Relaxed structures from a DFT study of B on Si's site next to interstitial Fe in Si (Fd-3m)

They can include metastable forms and reference structures, such as a clean host or a free molecule. Learned potentials proposed many of the starting structures, and made any amorphous part.

A periodic cell (BFeSi215, net moment 3 μB), relaxed in HSE06:
217
Lattice="16.3327 0 0 0 0 16.3327 0 -16.3327 0" pbc="T T T"
Si 11.66 -10.042 0.514
Si 14.126 -7.576 0.514
Fe 14.221 -10.138 0.609
Si 0.678 -15.651 0.678
Si 11.571 -15.652 0.677
Si 6.132 -15.646 0.677
Si 3.403 -12.926 0.678
Si 8.87 -12.903 0.673
Si 14.29 -12.944 0.678
Si 0.695 -10.206 0.678
Si 6.13 -10.205 0.677
Si 3.404 -7.487 0.677
Si 8.858 -7.482 0.68
Si 0.654 -4.786 0.673
Si 6.129 -4.766 0.679
Si 11.566 -4.774 0.68
Si 3.397 -2.048 0.677
Si 8.85 -2.045 0.679
Si 14.289 -2.046 0.677
Si 4.765 -14.29 2.039
Si 10.2 -14.294 2.031
Si 15.658 -14.289 2.046
Si 2.04 -11.574 2.046
Si 7.491 -11.566 2.037
Si 12.888 -11.556 2.028
Si 4.766 -8.846 2.038
Si 10.249 -8.847 2.004
Si 15.64 -8.804 2.028
Si 12.931 -6.165 2.004
Si 2.045 -6.116 2.03
Si 7.49 -6.126 2.039
Si 4.766 -3.402 2.038
Si 10.21 -3.406 2.039
Si 15.65 -3.407 2.037
Si 2.041 -0.681 2.039
Si 7.486 -0.682 2.038
Si 12.93 -0.682 2.038
Si 3.405 -15.653 3.4
Si 8.845 -15.654 3.401
Si 14.291 -15.651 3.398
Si 0.686 -12.934 3.406
Si 6.128 -12.927 3.399
Si 11.54 -12.927 3.398
Si 3.403 -10.207 3.398
Si 8.87 -10.201 3.374
Si 14.29 -10.206 3.416
Si 0.678 -7.456 3.398
Si 6.128 -7.485 3.399
Si 11.564 -7.48 3.394
Si 3.405 -4.761 3.401
Si 8.847 -4.763 3.402
Si 14.285 -4.786 3.375
Si 0.678 -2.044 3.399
Si 6.126 -2.042 3.401
Si 11.569 -2.044 3.399
Si 7.5 -8.847 4.749
Si 12.931 -3.416 4.749
Si 2.046 -14.295 4.766
Si 7.485 -14.29 4.762
Si 12.932 -14.28 4.752
Si 4.765 -11.567 4.762
Si 10.2 -11.559 4.766
Si 15.658 -11.574 4.761
Si 2.032 -8.848 4.752
Si 12.921 -8.837 4.758
Si 4.765 -6.126 4.762
Si 10.207 -6.123 4.763
Si 15.643 -6.116 4.766
Si 2.042 -3.401 4.762
Si 7.487 -3.403 4.764
Si 4.765 -0.681 4.763
Si 10.21 -0.681 4.762
Si 15.651 -0.681 4.762
Si 0.679 -15.653 6.125
Si 6.126 -15.652 6.124
Si 11.57 -15.648 6.12
Si 3.405 -12.928 6.125
Si 8.845 -12.929 6.126
Si 14.291 -12.926 6.123
Si 0.678 -10.207 6.123
Si 6.132 -10.205 6.118
Si 11.571 -10.205 6.124
Si 3.399 -7.486 6.12
Si 8.849 -7.486 6.123
Si 14.289 -7.487 6.124
Si 0.681 -4.761 6.126
Si 6.127 -4.765 6.126
Si 11.57 -4.765 6.123
Si 3.404 -2.042 6.124
Si 8.849 -2.043 6.126
Si 14.289 -2.048 6.118
Si 4.765 -14.291 7.486
Si 10.21 -14.29 7.486
Si 15.651 -14.29 7.486
Si 2.041 -11.567 7.486
Si 7.486 -11.566 7.487
Si 12.93 -11.566 7.486
Si 4.766 -8.846 7.487
Si 10.21 -8.845 7.488
Si 15.65 -8.846 7.486
Si 2.041 -6.126 7.486
Si 7.489 -6.127 7.488
Si 12.929 -6.126 7.488
Si 4.765 -3.403 7.486
Si 10.211 -3.405 7.488
Si 15.65 -3.402 7.487
Si 2.042 -0.681 7.486
Si 7.487 -0.681 7.486
Si 12.93 -0.682 7.487
Si 3.404 -15.652 8.846
Si 8.849 -15.654 8.847
Si 0.678 -12.927 8.848
Si 6.126 -12.929 8.846
Si 11.569 -12.928 8.848
Si 8.85 -10.207 8.85
Si 0.679 -7.485 8.848
Si 3.405 -4.765 8.847
Si 14.291 -4.766 8.85
Si 0.681 -2.042 8.846
Si 6.127 -2.043 8.848
Si 14.289 -15.646 8.853
Si 3.397 -10.205 8.853
Si 14.289 -10.205 8.85
Si 6.135 -7.489 8.856
Si 11.572 -7.488 8.853
Si 8.852 -4.768 8.852
Si 11.573 -2.051 8.856
Si 2.042 -14.29 10.206
Si 7.487 -14.292 10.207
Si 12.931 -14.277 10.221
Si 4.766 -11.566 10.207
Si 10.21 -11.567 10.21
Si 15.65 -11.566 10.212
Si 2.028 -8.847 10.221
Si 7.506 -8.844 10.227
Si 12.931 -8.847 10.218
Si 4.768 -6.127 10.21
Si 10.213 -6.129 10.218
Si 15.651 -6.126 10.21
Si 2.043 -3.403 10.208
Si 7.489 -3.405 10.209
Si 12.928 -3.422 10.227
Si 4.765 -0.681 10.208
Si 10.211 -0.683 10.21
Si 15.65 -0.682 10.207
Si 0.681 -15.654 11.566
Si 6.127 -15.654 11.57
Si 11.57 -15.651 11.57
Si 3.405 -12.929 11.566
Si 8.847 -12.93 11.567
Si 14.286 -12.903 11.591
Si 0.654 -10.201 11.591
Si 6.129 -10.207 11.57
Si 11.566 -10.208 11.578
Si 3.403 -7.486 11.57
Si 8.882 -7.494 11.602
Si 14.292 -7.482 11.578
Si 0.681 -4.763 11.567
Si 6.132 -4.768 11.573
Si 11.578 -4.798 11.602
Si 3.405 -2.043 11.57
Si 8.852 -2.048 11.573
Si 14.291 -2.045 11.57
Si 4.765 -14.29 12.93
Si 10.207 -14.291 12.928
Si 15.643 -14.294 12.92
Si 2.046 -11.559 12.92
Si 7.49 -11.567 12.931
Si 4.767 -8.845 12.93
Si 2.042 -6.123 12.928
Si 7.498 -6.129 12.933
Si 4.768 -3.405 12.931
Si 10.213 -3.414 12.933
Si 15.651 -3.406 12.931
Si 2.041 -0.681 12.93
Si 7.489 -0.683 12.931
Si 12.929 -0.683 12.93
Si 12.931 -11.532 12.97
Si 10.264 -8.839 12.984
Si 15.616 -8.847 12.97
Si 12.923 -6.179 12.984
Si 8.849 -15.651 14.291
Si 14.289 -15.652 14.291
Si 3.399 -15.648 14.29
Si 0.678 -12.927 14.261
Si 6.128 -12.928 14.29
Si 11.564 -12.922 14.285
Si 3.404 -10.205 14.291
Si 8.858 -10.208 14.287
Si 0.674 -7.48 14.285
Si 6.132 -7.488 14.292
Si 3.403 -4.765 14.291
Si 8.882 -4.798 14.298
Si 14.292 -4.774 14.287
Si 6.135 -2.051 14.293
Si 0.679 -2.044 14.29
Si 11.572 -2.048 14.292
Si 14.126 -10.042 14.381
Si 11.721 -7.637 14.442
Si 12.921 -14.286 15.642
Si 15.64 -11.556 15.609
Si 2.037 -8.837 15.642
B 12.914 -8.83 15.635
Si 10.263 -6.179 15.644
Si 4.767 -6.126 15.65
Si 7.506 -3.422 15.649
Si 10.21 -0.683 15.65
Si 2.032 -14.281 15.653
Si 7.5 -14.277 15.651
Si 4.766 -11.566 15.651
Si 10.249 -11.532 15.652
Si 7.498 -8.847 15.652
Si 15.616 -6.165 15.652
Si 2.028 -3.416 15.651
Si 12.931 -3.414 15.652
Si 4.766 -0.682 15.651
Si 15.65 -0.682 15.651
